Simulation summary

crystal & case & theory & remark & energy relative to the average O site, charge +1 [eV] \\
\hline
interstitial H in amorphous InGaZnO4 & mean over O sites bonded to 2 In + 1 Ga + 1 Zn & DFT (r2SCAN) & a learned potential made the glass; not checked against measurements & 0.19 \\